First-principles data

With HSE12, we obtain for Cu2ZnSiSe4 in Pmn21 (at 0.5 GPa) a calculated band gap of 2.11 eV. Experimentally, Cu2ZnSiSe4 (wurtz-stannite, Pmn21) at ambient pressure has a band gap of 2.2 eV (indirect, E parallel to c, extrapolated to 0 K).